DFT results

* UCr5P3 (P21/m): r²SCAN total magnetic moment per atom 0.0 μ_B/atom
* nitinol (P31m, no. 157): r²SCAN total magnetic moment per atom 0.0 μ_B/atom
* LiInVCl6 (P-31c): r²SCAN+U total magnetic moment per atom 0.0 μ_B/atom
* WMn2Pt9 (P4/mmm): r²SCAN total magnetic moment per atom 0.0 μ_B/atom
* Co7Ni2 (P-31m): r²SCAN total magnetic moment per atom 1.6 μ_B/atom
* Cs2PuI2Br4 (C2/m): r²SCAN+U total magnetic moment per atom 0.0 μ_B/atom
* Ir$_2$Am$_2$SrBa$_3$O$_{12}$ (P$\bar{4}$, no. 81): r²SCAN total magnetic moment per atom 0.4 μ_B/atom
* Ga$_3$Pt$_{12}$Mo (P4/mmm, no. 123): r²SCAN total magnetic moment per atom 0.0 μ_B/atom
* U2PuN3 (Immm): r²SCAN total magnetic moment per atom 0.0 μ_B/atom
* InIrNiMg (F$\bar{4}$3m, no. 216): r²SCAN total magnetic moment per atom 0.0 μ_B/atom
* CeAgPa2O8 (F222): r²SCAN total magnetic moment per atom 0.0 μ_B/atom
* AlCrSe3 (P21/m): r²SCAN+rVV10 total magnetic moment per atom 0.0 μ_B/atom